Q: What does r2SCAN+rVV10//rev-vdW-DF2 give for the reaction Ru(PhEt)(chd)(g) + 28 H2O(g) → Ru(s) + 14 CO2(g) + 37 H2(g) (PhEt: ethylbenzene, chd: 1,3-cyclohexadiene) (remark: this method missed its lab check, putting depositions too far uphill)?
A: The electronic reaction energy is 15.88 eV, the reaction free energy with each gas at 1 bar (200 °C) is -1.97 eV, the reaction free energy with each gas at 1 bar (300 °C) is -4.32 eV and the reaction free energy with each gas at 1 bar (400 °C) is -6.78 eV.

Q: What does RPBE//rev-vdW-DF2 give for the reaction Mo(acac)3(g) + 7/3 BH3(g) → Mo(s) + 7/3 BH2OC(CH3)(CHC(CH3)(O))(g) + 4/3 C2H4(g) + 2/3 CO2(g) + 5/6 H2(g) (acac: acetylacetonate) (remark: this method missed its lab check, putting depositions too far uphill)?
A: The electronic reaction energy is -2.90 eV, the reaction free energy with each gas at 1 bar (200 °C) is -4.14 eV, the reaction free energy with each gas at 1 bar (300 °C) is -4.40 eV and the reaction free energy with each gas at 1 bar (400 °C) is -4.66 eV.

Task: estimate the rev-vdW-DF2 result for the reaction Rh(cod)Cp(g) + 13/2 N2H4(g) → Rh(s) + 13 HCN(g) + 15 H2(g) (cod: 1,5-cyclooctadiene) (remark: this method missed its lab check, putting depositions too far uphill).
Answer: electronic reaction energy 15.48 eV, reaction free energy with each gas at 1 bar (200 °C) -2.65 eV, reaction free energy with each gas at 1 bar (300 °C) -5.56 eV and reaction free energy with each gas at 1 bar (400 °C) -8.52 eV